A surface Ru atom (bonded to H and 9 Ru; level with the adsorbate-free surface's top heavy atom; one of 3 alike) beside reacted HI (split into I (on Ru) and H (on Ru)) on pristine Ru(0001) (adsorbate coverage of 0.99 per nm²) was studied in r2SCAN on r2SCAN+rVV10 geometries (remark: other products may be lower), where its ground-state Bader charge of Ru equals 0.02 e, its final-state partial charge on Ru from Bader analysis, including the charge of the core hole equals -0.26 e and its spread of the Ru 3d5/2 initial-state shifts across like atoms (highest minus lowest) equals 0.07 eV.